First-principles data

| crystal | symmetry | functional | result | measured |
|---|---|---|---|---|
| Ba4Bi2O9 | No. 164 | DFT (r2SCAN) | density ρ 6.84 g/cm3; energy above the convex hull of competing phases 38 meV per atom; cohesive energy (E_coh) 4.67 eV atom⁻¹ | - |
| cobaltkieserite (CoSO4·H2O) | - | r2SCAN+U+rVV10 | density ρ 3.31 g/cm3; energy above the convex hull of competing phases -32 meV per atom | density = 3.13 g/cm³ (given as specific gravity) |